Calculated properties

* ordered Ta0.4375Nb0.5625 (#221), neutral Ta vacancy (site 2 of 3), 32-atom supercell, Nb-rich conditions: DFT-PBEsol defect formation enthalpy ΔHf 2.50 eV
* MnHfSb2 (P-3m1), (10-10) surface, 10.3 Å film: BLYP magnetic moment 0.90 μB per atom
* CrRh2Te4 (001) (#12), film 5.9 angstroms in thickness: DFT (LDA) (remark: doubtful: it includes the strain energy of another functional's geometry) surface energy per unit area 1.21 J m⁻²
* Ti3Cu2Al (P4/mmm): DFT (LDA) DOS within ~0.4 eV of EF 1.061 states/eV per atom
* PdSnF6 (#148), vanadium at the Sn position, 1 out of 4: DFT-PBEsol (remark: doubtful: the cells may be in different spin or electronic states, so their differences needn't come from the stated change) total spin moment ms of the cell 3 Bohr magnetons
* VIr2Al8 (Immm), (001) surface, 11.1 Å film: DFT-PBEsol WF 4.69 eV
* Y2IrPdC (#123), neutral Ir vacancy, 40-atom cell, chemical potentials of the pure elements: OFR2 (remark: doubtful: it includes the strain energy of another functional's geometry) defect formation enthalpy ΔHf 3.54 eV
* GaGeSe (#166): HISS conduction-band effective mass 0.13 m₀
* Ca6Sc2Cu5Au3 (#107): DFT-PBEsol formation energy -0.33 eV/atom
* Pt2Cu (0001) (#194), film 6.6 angstroms in thickness: DFT-r2SCAN mean nearest-neighbour distance 2.629 angstrom, film thickness t from the outermost nuclear positions 4.219 angstrom, smallest interatomic separation 2.629 angstrom
* MgHfZrPd (#99): DFT-r2SCAN DOS within ~0.2 eV of EF 0.524 states/eV per atom, Fermi velocity averaged over the Fermi surface 4.841 10⁵ m/s
* MoIr6Rh (#187), neutral interstitial B, 24 atoms per supercell: optB88-vdW DOS within ~0.4 eV of EF 0.989 states/eV per atom
* CaLa13Zr2 (#123), far configuration: HSEsol DOS within ~0.4 eV of EF 1.225 states/eV per atom
* Ta2W5 (#166): DFT-PBEsol formation energy -0.10 eV/atom
* TlCuF3 (I4/mcm), neutral Tl vacancy, 30-atom cell, from the pure elements: optB88-vdW (remark: doubtful: it includes the strain energy of another functional's geometry) defect formation enthalpy ΔHf 2.95 eV
* HfRhPtZn (I-4m2), Au substituting for Pt, 1 in 8: DFT-r2SCAN DOS within ~0.4 eV of EF 0.304 states/eV per atom
* HfTaSi (100) (#129), film 5.7 angstroms in thickness: DFT-r2SCAN surface energy per unit area 2.60 J m⁻²
* LaLu2TaO7 (Cmcm), W substituting for Ta, 1 in 4: DFT-HSE06 (remark: doubtful: it includes the strain energy of another functional's geometry) substitution energy E_sub 3.65 eV
* Ti3InN (#65), As at the N position, 1 out of 6: vdW-DF2 (remark: doubtful: it includes the strain energy of another functional's geometry) substitution energy E_sub 3.87 eV
* InAl2Sb3 (100) (#5), film 20.0 angstroms in thickness: DFT-HSE06 surface energy per unit area 0.53 J m⁻²
* BaZn2Al (11-20) (#160), film 8.7 angstroms in thickness: sX-LDA (remark: doubtful) DOS within ~0.2 eV of EF 0.437 states/eV per atom
* Na3LiH4Se4 (P2): DFT-PBEsol static εr 5.6
* ScMn4P2 (001) (#136), film 9.1 angstroms in thickness: SevenNet-l3i5 (machine-learned potential) surface energy per unit area 2.13 J m⁻²
* zircon-type ScVO4 (I41/amd), (110) surface, 4.8 Å film: PET-OMat-S (machine-learned potential) surface energy per unit area 0.64 J m⁻²